Calculated properties

- initially bare α-Al2O3(0001), after replacing 7.3 O per nm² by S, reaction O(surface) + 1/2 S2(g) → S(surface) + 1/2 O2(g), 1.37 nm² surface cell: RPBE//r²SCAN+rVV10 (remark: not checked against measurements; a rebuilt layer, which a real surface needn't reach) ΔE<sub>r</sub> averaged over coverage from 0 to this value 1.91 eV
- tetragonal niobium monoarsenide (space group #109), cleavage along the (001) plane, NbAs structure, interlayer spacing of 1.97 Å at the cleavage plane before separation, one face Nb-terminated and the other As-terminated: r2SCAN meta-GGA surface broken bond density D<sub>b</sub> 16.7 per nm², longitudinal elastic constant normal to the plane 238 GPa
- plasma-free ALD of NiAl on Al/Ni-terminated NiAl(110) using (η5-cyclopentadienyl)nitrosylnickel followed by AlI<sub>3</sub> and then H<sub>2</sub>, doses: 10 Pa for 2 s then 100 Pa for 10 s then 100 Pa for 10 s, with 5 s purges: a mean-field microkinetic model on r²SCAN+rVV10//rev-vdW-DF2 (worse than guessing on published processes) (remark: this model missed its lab check; the model has no sink for the precursor's carbon, so any that stays limits growth; saturation is unsure, as dense layers rebuild the surface; no growth of NiAl, with solid Al2O3 favoured; that may be false, as this functional puts deposition too far uphill) net growth per cycle (GPC) of Al at 200 °C 0.00 atoms/nm², net growth per cycle (GPC) of Ni at 200 °C 0.00 atoms/nm², net growth per cycle (GPC) of Al at 400 °C 0.025 atoms/nm², net growth per cycle (GPC) of Ni at 400 °C 0.022 atoms/nm²
- Si<sub>40</sub>O<sub>70</sub> model of amorphous SiOₓ with x = 1.75, reaction Si-O + HCl → Si-Cl + H-O of one molecule with one Si-O bond, scission of a representative 1.63 Å bond, with 4 O around the attacked silicon and 2 Si subtending 137° at the leaving oxygen: r²SCAN+rVV10 (remark: this method missed its lab check on reaction energies; the glass is a bond-switching model) Δ<sub>r</sub>G at 25 °C and gas partial pressures of 1 bar each 1.47 eV, Δ<sub>r</sub>G at 400 °C and gas partial pressures of 1 bar each 2.04 eV, Δ<sub>r</sub>G at 900 °C and gas partial pressures of 1 bar each 2.78 eV
- zinc-blende indium monophosphide (space group #216), As at the In position, net magnetization 1 μB (q = +1), 0 μB (q = 0): DD-r²SCAN (remark: such values missed their lab check) E<sub>em</sub>^vert (e⁻ capture, initial q = +1) 0.37 eV, vertical excitation energy from the defect level to the CBM, initial charge state 0 0.74 eV, classical (Franck-Condon) emission energy for radiative hole capture at charge 0 0.74 eV, E<sub>abs</sub> for hole photoemission to the valence band from q = +1 (vertical) 1.11 eV
- amorphous In-Zn-O with In:Zn = 2:1, O atom (bonded to 4 In; 2.47 Å from the defect) at interstitial H (charge -1; as a hydroxyl; nearest metals Zn at 2.4 Å, In at 2.5 Å, Zn at 2.8 Å, Zn at 2.8 Å and Zn at 2.9 Å): HSE06 on r²SCAN geometries (remark: such values missed their lab check; a learned potential made the glass; it may ionize in a larger cell; metals trap two of the electrons, and in HSE06 such forms are almost never as stable as charge +1; includes a lasting rearrangement of the glass) C_Q (e²qQ/h) of ¹⁷O 3.40 MHz
- amorphous Ga-Zn oxide (Ga:Zn = 5:1), O atom (bonded to 3 Ga; 3.07 Å from the defect) at an O vacancy holding one H (charge -1; as H on metal; the missing O was bonded to 3 Ga; nearest metals Ga at 1.5 Å, Ga at 1.5 Å, Ga at 1.8 Å, Ga at 3.3 Å and Ga at 3.5 Å): LAK on r²SCAN geometries (remark: such values missed their lab check; a learned potential made the glass; metals trap two of the electrons) C_Q (e²qQ/h) of ¹⁷O 5.47 MHz
- orthorhombic iridium monosilicide (space group #62), Cl diffusing interstitially, highest-lying saddle configuration for diffusion in 3D, chlorine neighboured by 2 Si and 2 Ir, host silicon dislodged from lattice sites: r2SCAN meta-GGA Cl Bader charge -0.77 e, volume of the Cl atom's Bader basin 14.1 Å3